First-principles data

amorphous In-Ga oxide (In:Ga = 1:1), O atom (bonded to 4 In; 3.40 Å from the defect) at interstitial H (charge +1; as a hydroxyl; nearest metals Ga at 2.4 Å, In at 2.7 Å, Ga at 3.0 Å, Ga at 3.0 Å and In at 3.1 Å) by HSE06 on r²SCAN geometries (remark: such values missed their lab check; a learned potential made the glass) -> electric quadrupole coupling constant C_Q of the O-17 nucleus 2.47 MHz
cubic diamond (C), (Mg(C)–B(C)) defect complex, in its lowest form at each charge by HSE06 -> elastic dipole P at charge +1, Fermi level at the valence band maximum, with P_ij = P δ_ij (positive for expansion of the host) 31.1 eV
dissociative electron attachment to gas-phase AsHF2 yielding F⁻ and AsHF by r²SCAN-D4//ωB97X-D3(BJ) (remark: not checked against measurements) -> thermochemical threshold at 0 K 1.30 eV
Ti7Br16 (space group Pnnm) by RPBE//rev-vdW-DF2 (remark: has imaginary modes; open d shells are described poorly without a U; only collinear orders in a small cell were searched) -> M_tot per f.u. 0.00 Bohr magnetons, highest magnetic moment on any atom 1.46 Bohr magnetons
polar o-ZrO2 with 3.12% of the cations replaced by Zn and 1.56% of the O sites left vacant as compensation, (111) film at +2% biaxial strain, one quasi-random Zr31ZnO63 cell, single domain, axis 1 the long one and 3 along the polarization as counted from fluorite by LDA (remark: not checked against measurements) -> elastic modulus C44 68 GPa, elastic modulus C55 61 GPa, elastic modulus C66 93 GPa
clean (0001) surface of Ru, reaction Me* → CH2* + H* (ligand's decomposition on a metal; following CH4 → Me* + H), 1.01 nm² cell by transition-state theory on RPBE//r²SCAN+rVV10 -> log10 of the rate coefficient for crossing the barrier, in s⁻¹, at 100 °C 7.9, log10 of the rate coefficient for crossing the barrier, in s⁻¹, at 200 °C 8.9, log10 of the rate coefficient for crossing the barrier, in s⁻¹, at 300 °C 9.6, log10 of the rate coefficient for crossing the barrier, in s⁻¹, at 400 °C 10.1
a-Al2O3 with an OH site density of 7.2 sites/nm², reaction HCOOH → CHO2* + H*, 1.11 nm² cell, gas at 10 Pa by transition-state theory on r²SCAN+rVV10 (remark: this method missed its lab check on sticking probabilities; includes a surface proton's move; no saddle was found; one patch of a glass that a learned potential made; the product can fall back, so it assumes a further step that takes 1 s; the slab has a lower form) -> base-10 logarithm of the per-site net rate in s⁻¹ at 150 °C, assuming no competing reactions 2.9, base-10 logarithm of the per-site net rate in s⁻¹ at 250 °C, assuming no competing reactions -0.3, base-10 logarithm of the per-site net rate in s⁻¹ at 350 °C, assuming no competing reactions -2.4, base-10 logarithm of the per-site net rate in s⁻¹ at 450 °C, assuming no competing reactions -4.0
HfCl4 adsorbed on bare zinc-blende ZnS(110), coverage 0.82 per nm², intact by RPBE-D3//r²SCAN+rVV10 (remark: the same calculation in r2SCAN+rVV10 missed its lab check) -> binding energy to the surface (negative if bound) -0.87 eV
first-formed intermediate of the etch step in which aqueous OH⁻ breaks the Si-N linkage of the silicon nitride model compound Si(NH2)(OH)2-N(SiH3)2, 3 further explicit waters, etchant at 1 mol/L, associative path; at this point: adduct by ωB97M-V/SMD//B3LYP-D4 -> Si(central)–N(leaving) Wiberg index 0.66, IAO atomic charge at the Si centre 1.78 e, partial charge on the leaving nitrogen from intrinsic atomic orbital analysis -1.32 e
isolated slab with 5 metal-atom layers built from bulk P21/c ZrO2 in the (111) orientation, with 4 HF taken up on each face per 49 Å² cell by r²SCAN+rVV10 (remark: not checked against measurements) -> mean cation–anion bond length in cation layer 1 (numbered from the surface, average of the two faces) 2.115 Å, mean cation–anion bond length in cation layer 2 (numbered from the surface, average of the two faces) 2.144 Å, mean cation–anion bond length in cation layer 3 (numbered from the surface, average of the two faces) 2.144 Å
a-SiO2 with an OH site density of 4.1 sites/nm², bis(ethylcyclopentadienyl)ruthenium adsorbed on a full inhibitor layer of bis(dimethylamino)dimethylsilane (bound by SiMe2(NMe2)2 + H* → SiC4H12N* + C2H7N; 2.1 per nm²), 1.45 nm² cell by transition-state theory on optB88-vdW//r²SCAN+rVV10 (remark: not checked against measurements; one patch of a glass that a learned potential made; the slab has a lower form; with estimated vibrations) -> Arrhenius desorption activation energy of the intact molecule at 250 °C 0.99 eV, log10 of the molecular desorption rate constant in s⁻¹ at 150 °C 6.4, log10 of the molecular desorption rate constant in s⁻¹ at 250 °C 8.7, log10 of the molecular desorption rate constant in s⁻¹ at 350 °C 10.2
bixbyite In2O3 (space group Ia-3), interstitial Cu, charge +1, no free-carrier scattering, 1e20 defects/cm³ by r²SCAN + T-matrix and Boltzmann transport (remark: this method missed its lab check on dopants that give free carriers; the defect's scattering is probably a little low; rough, as an atom is too loosely held to be harmonic) -> avg. phonon-defect relaxation rate 1/τ_def (f = 0.5 THz) 0.80 ns⁻¹, avg. phonon-defect relaxation rate 1/τ_def (f = 1 THz) 48 ns⁻¹, avg. phonon-defect relaxation rate 1/τ_def (f = 1.5 THz) 270 ns⁻¹, avg. phonon-defect relaxation rate 1/τ_def (f = 2 THz) 66 ns⁻¹, avg. phonon-defect relaxation rate 1/τ_def (f = 3 THz) 80 ns⁻¹, avg. phonon-defect relaxation rate 1/τ_def (f = 4 THz) 74 ns⁻¹
Si (space group Fd-3m), glide on (111) with slip vector 1/2[1-10], in the shuffle set, with 10×10²⁰ free holes per cm³ by LDA on r²SCAN geometries (remark: not checked against measurements) -> γ_usf with in-plane atomic positions held fixed and relaxation along the plane normal 1437 mJ/m²
gaseous 1,3,5-C6H3F3, name: 1,3,5-trifluorobenzene by binary-encounter-Bethe (BEB) theory on Hartree-Fock orbitals with an ωB97M-V threshold -> peak total electron-impact ionisation cross-section 12.8 Å²
amorphous InGaZnO4, O atom (bonded to 1 In, 1 Ga and 2 Zn at 1.88 to 2.14 Å), defect-free, quenched sample 6 by r2SCAN (remark: such values missed their lab check; a learned potential made the glass) -> electric quadrupole coupling constant C_Q of the O-17 nucleus 2.22 MHz, η (EFG) 0.85
the reaction SiCl2I2* → SiClI2* + Cl* on Mo/Si-terminated tetragonal MoSi2(110) by harmonic transition-state theory on r²SCAN+rVV10//rev-vdW-DF2 (remark: the same calculation in rev-vdW-DF2 missed its lab check on barriers) -> decadic logarithm of the forward rate coefficient in s⁻¹ at 200 °C 9.2, decadic logarithm of the forward rate coefficient in s⁻¹ at 300 °C 9.8, decadic logarithm of the forward rate coefficient in s⁻¹ at 400 °C 10.2, log10(k_rev/s⁻¹) at 300 °C, per site at unit coverages 2.6, reactive sticking coefficient at 300 °C (log10) 0.0
the reaction CH3CC* → CH2CC* + H* on Si-terminated TaSi2(10-12) by RPBE//rev-vdW-DF2 -> activation energy from the adsorbed reactant 1.53 eV
P42/nmc tetragonal Hf0.75Zr0.25O2, Sr on 6.25% of cation sites, compensating O vacancies on 3.12% of O sites, stress-free, one quasi-random Hf23Zr7Sr2O62 cell by LDA (remark: not checked against measurements; the tetragonal cell is distorted, and is tetragonal only on average) -> smallest of the three pseudocubic lattice parameters 5.056 Å, intermediate edge length of the pseudocubic cell 5.064 Å, length of the longest pseudocubic cell edge 5.100 Å
MgO (space group Fm-3m), PKA on the O sublattice, bonded to 6 Mg, 184-atom cell at 0 K, kicked about 3° off [211], 33° from pointing at a bonded neighbour, on a line that passes 1.1 Å from the Mg atom 1.8 Å ahead by r²SCAN molecular dynamics (remark: this method missed its lab check in oxides; the pseudopotentials are a few % off in the closest collision) -> displacement threshold energy E_d for creating a stable defect of any kind 70.8 eV, minimum recoil energy to create a vacancy–interstitial pair of either the recoiling atom or another atom 70.8 eV
the aqueous cleavage of the Si-Ge bond of Si(GeH3)3-GeH3 (a cluster model of SiGe) by F⁻, 3 further explicit waters, etchant at 1 mol/L, associative path by B3LYP-D4/C-PCM (remark: this method missed its lab check; ωB97M-V's barriers for Ge and SiGe are far above those from measured etch rates) -> Gibbs energy change at 25 °C on going from the structure at the foot of the ωB97M-V barrier to the one at its top 127.6 kJ mol⁻¹
rutile SnO2, V(Sn), charge -3, spin 1/2, about C1 symmetry, nucleus: Sn with 6 O at 1.94 to 2.10 Å, 4.74 Å from the atom with the most spin by DD-PBE0 on HSE06 geometries -> spin density integrated over the atom's Voronoi cell 0.000 electrons
SiCl2CH3* → CH3* + SiCl2* reaction on silicon-terminated MnP-type RhSi(011) (axes b < a < c) by r²SCAN+rVV10//rev-vdW-DF2 (remark: not checked against measurements) -> ΔE_rxn (species adsorbed separately) -0.53 eV
elementary step OCHNCHO* + O* → OCHNCO* + OH* on Cu(111) by harmonic transition-state theory on rev-vdW-DF2 (remark: this method missed its lab check on barriers) -> common logarithm of the rate constant of the forward reaction in s⁻¹ per site, at 200 °C and unit coverages -1.7, common logarithm of the rate constant of the forward reaction in s⁻¹ per site, at 300 °C and unit coverages 0.9, common logarithm of the rate constant of the forward reaction in s⁻¹ per site, at 400 °C and unit coverages 2.7, log10(k_rev/s⁻¹) at 300 °C, per site at unit coverages 2.9
one Zr atom on free-standing pristine monolayer 1H-MoSe2, where it lands by r²SCAN+rVV10 -> Bader charge on the Zr atom 1.09 e, Hirshfeld-partitioned spin magnetization on Zr 1.98 Bohr magnetons, total magnetic moment 4 Bohr magnetons, minimum Zr–Se distance 2.57 Å, minimum Zr–Mo distance 3.29 Å